First-principles data

high-pressure orthorhombic O2W(111) slab
functional: r2SCAN
ionization potential: 5.2 eV